First-principles data

Compound	Symmetry	System	Theory	Remark	Substitution energy E_sub [eV]
TlP5	#26	Se_{P} (site 4 of 8), 1 in 20	HSE06 hybrid DFT	-	0.37
Al2Ag2La	#67	Pt_{Ag} (4-fold site), 1 in 12	DFT (PBEsol)	-	-1.52
A15 PtV3	#223	W_{V}, 1 in 24	r²SCAN+SOC	doubtful: it includes the strain energy of another functional's geometry	0.76
InAg3La3	#2	Au_{Ag} (next to 1 Ag, 1 In and 7 La), 1 in 12	N12	doubtful: it includes the strain energy of another functional's geometry	-0.95
Ta2Ru3Co3	P-4m2	Nb substituting for Ta (next to 8 Co and 4 Ru), 1 in 8	PET-OMat-S (machine-learned potential)	-	0.33
Sn7Co2La3	#10	Ni_{Co}, 1 in 4	SevenNet-l3i5 (machine-learned potential)	-	-0.39
mitrofanovite Pt3Te4	R-3m	N substituting for Te (site 2 of 2), 1 in 16	DFT (PBEsol)	-	3.41
Ag3NaK2C6N6	#162	Si_{C}, 1 in 12	MACE-MPA-0+D3(BJ) (machine-learned potential)	-	1.69
W5Ta4	#139	vanadium substitutional on tungsten (next to 8 W), 1 in 15	r2SCAN meta-GGA	-	0.25
V3Pd2	I4/mmm	W substituting for V (13-fold site), 1 in 15	r2SCAN meta-GGA	-	0.56
RhIr4	#12	Ag_{Rh}, 1 in 6	r2SCAN meta-GGA	-	1.59
Cu2Ca3	#127	Na_{Ca} (6-fold site), 1 in 18	HSE06 hybrid DFT	-	0.61
In5ZnCa	#123	Pb_{In} (12-fold site), 1 in 20	DFT (PBEsol)	-	0.02
AlIn2As3	#20	Si_{As} (next to 2 Al and 2 In), 1 in 12	DFT (PBEsol)	doubtful: it relaxed to a cell whose proportions differ from the given one's by over 8%	1.70
AlCuSeTe	#9	S_{Te}, 1 in 10	r²SCAN+D4+SOC	doubtful: it includes the strain energy of another functional's geometry	-1.05
La4RhGa3	Pmm2	Zr substituting for La (next to 7 Ga), 1 in 16	r²SCAN+SOC	doubtful: it includes the strain energy of another functional's geometry	0.71
Ta4AlGe	P4/mcc	Ti substituting for Ta, 1 in 16	PET-MAD-S 1.6 (machine-learned potential)	-	-0.24
Ga2FeZr6	#189	Pb_{Ga}, 1 in 6	OFR2	doubtful: it includes the strain energy of another functional's geometry	0.53
TaIrSi	Pnma	Mn substituting for Ta, 1 in 8	DFT-LDA	doubtful: it includes the strain energy of another functional's geometry	1.86
ZnCd5MgTe7	#160	Se_{Te} (site 5 of 7), 1 in 21	vdW-DF-C09	doubtful: it includes the strain energy of another functional's geometry	-0.55
VTi2Zr2C5	#166	P_{C} (next to 3 Ti and 3 Zr), 1 in 20	r2SCAN meta-GGA	-	0.70
AlGa6P4As3	#44	Sn_{P} (site 2 of 4), 1 in 8	r2SCAN meta-GGA	doubtful	2.07
KFrCl2	#166	Na_{K}, 1 in 7	HSE06 hybrid DFT	doubtful: it includes the strain energy of another functional's geometry	0.59
Ga3In4N7	#8	S_{N} (site 6 of 7), 1 in 21	PET-OMat-S (machine-learned potential)	-	0.04
GaY8Ge3Te4	#166	As_{Ge}, 1 in 6	HSE06 hybrid DFT	-	-1.89
Ir2Si	#62	Zn_{Si}, 1 in 8	DFT-LDA	doubtful: it includes the strain energy of another functional's geometry	1.52
B1 InSe	-	Gd_{In}, 1 in 16	DFT (PBEsol)	doubtful	-2.79
Pb6CdTe7	I4/mmm	In substituting for Pb (site 2 of 3), 1 in 12	r2SCAN meta-GGA	-	0.46
Al5Ga3As6Sb2	#8	Si_{Sb} (next to 3 Al and 1 Ga), 1 in 6	r2SCAN meta-GGA	-	0.77
Zn5MgS4Se2	#8	Cu_{Zn} (site 4 of 5), 1 in 10	MACE-MPA-0 (machine-learned potential)	-	1.35
AgAl	Fmm2	Pb substituting for Ag (site 2 of 4), 1 in 12	r2SCAN meta-GGA	-	1.26
Ga4Al2P3As3	Pm	Si substituting for P (site 1 of 3), 1 in 6	r2SCAN meta-GGA	-	2.22